Task: estimate the r²SCAN result for rhombohedral As₂Te₂O₉ in #167.
Answer: magnetic moment 0.0 μB per atom

Q: What does r2SCAN+rVV10 give for Ba4AgHgSiSb in P4/mmm?
A: The magnetic moment is 0.0 μB per atom.

Task: estimate the r2SCANh result for KNbWO6 in F-43m.
Answer: magnetic moment 0.0 μB per atom

Q: What does r²SCAN give for cubic Fe₃ScO₆ in #206?
A: The magnetic moment is 0.0 μB per atom.

Task: estimate the r2SCAN+rVV10 result for tetragonal Rb₂ZrAs₂ in #115.
Answer: magnetic moment 0.0 μB per atom

Q: What does r²SCAN give for AgAuSb2Te4 in C2/c?
A: The magnetic moment is 0.0 μB per atom.

Task: estimate the r²SCAN result for rhombohedral BaPt₂Cu in #166.
Answer: magnetic moment 0.0 μB per atom

Q: What does r2SCANh give for InTaO3 in R-3?
A: The magnetic moment is 0.0 μB per atom.